Crystal  Case  Theory  Remark  Energy change on moving the solute from a substitutional site in bulk MoSi2 to the segregation site [eV]
Cu-substituted Mo site at the tetragonal MoSi2(110)–bcc Ta(110) coincidence-lattice interface  most compressed Mo site, 1.06 nm² per solute atom, 3:7 surface-cell supercell match, 24.7° in-plane twist, strain of 1.4% and -3.1% applied to Ta  DFT-r2SCAN  not checked against measurements; an idealized interface, with no sites tried inside the Ta  -0.07